First-principles data

## potassium tetraselenotungstate (K2WSe4) in Pnma, (111) facet
r2SCAN+rVV10 results
surface energy γ: 0.2 J/m²

## (012) In4RhCa surface in Pmma
DFT (r2SCAN) results
surface energy γ: 0.9 J/m²

## (001) RuZr3 surface in Cmcm
DFT (r2SCAN) results
remark: perhaps lowered by a distortion
surface energy γ: 1.7 J/m²

## (110) ZnHgCa2S4 surface in I-4
DFT (r2SCAN) results
surface energy γ: 0.6 J/m²

## tetraarsenic tetrasulfide (As4S4) in C2/c, (111) facet
r2SCAN+rVV10 results
surface energy γ: 0.2 J/m²

## (120) ordered Ga0.2Al0.8Sb surface in I-4
DFT (r2SCAN) results
surface energy γ: 0.6 J/m²

## (0001) ZrTeSe surface in P3m1
r2SCAN+rVV10 results
surface energy γ: 0.2 J/m²

## Cs2Te3 in Cmc21, (131) surface
r2SCAN+rVV10 results
surface energy γ: 0.3 J/m²